Computed values

Task: estimate the r2SCAN molecular dynamics result for the recoil ejection of MoH2 from the surface of initially bare Mo(110), then modified (added H: 28.6 per nm²) (kick along the outward normal to the group MoH2 as a whole, which has 6 Mo-Mo and 5 Mo-H bonds to the surface and whose Mo lies 1.59 Å below the highest atom, 0.84 nm² cell at 0 K, one trajectory after a recoil of 6.639 eV, the departing fragment being the kicked atoms with any ligands that hung on them, less any that have broken away).
Answer: maximum force holding the departing fragment back 3.21 eV/Å and rise of the departing fragment at the peak restoring force 1.35 Å

Q: What does PBEsol on HSE06 geometries give for the Hf_Al-Mg_Al complex in aluminum nitride (AlN) (charge -1, spin 1/2, about Cs symmetry, nucleus: Mg with 4 N at 2.01 to 2.07 Å, part of the defect, 3.11 Å from the atom with the most spin) (remark: the isotropic part lacks core polarization)?
A: The ²⁵Mg isotropic hyperfine coupling constant is 0.24 MHz and the anisotropic ²⁵Mg hyperfine coupling constant b (A∥ = a + 2b) is -0.04 MHz.